Computed values

When a neutral germanium-site vacancy (site 7 of 9) in monoclinic Sn5Ge9Si2 (Cm) (supercell size: 48 atoms) is calculated with r²SCAN, the DOS within ~0.4 eV of EF is 0.154 states/eV per atom.